DFT results

Formula  Space group  Case  Theory  Remark  Result
GaN (gallium mononitride)  -  Li-Mg pair (Li_{Ga}–Mg_{Ga}), total magnetic moment 1 μB for q = -2 and 0 μB for q = -3  r2SCAN + one-dimensional multiphonon theory with HSE06 coupling  the pair isn't bound at some charges; such values missed their lab check badly, and real capture can be far faster  electron capture cross section by direct multiphonon emission at 300 K for the defect in charge state -2 9.9e-20 cm²
β-gallium sesquioxide  C2/m  Ir substituting for Ga (Ir_{Ga}), Ga sublattice position coordinated by 6 O atoms, mean separation 2.00 Å, total spin magnetization 1 μB (charge state +1), 0 μB (charge state 0)  r2SCAN + one-dimensional multiphonon theory with HSE06 coupling  other routes probably dominate; such values missed their lab check badly, and real capture can be far faster  electron capture cross section by direct multiphonon emission at 300 K for the defect in charge state +1 1.7e-17 cm²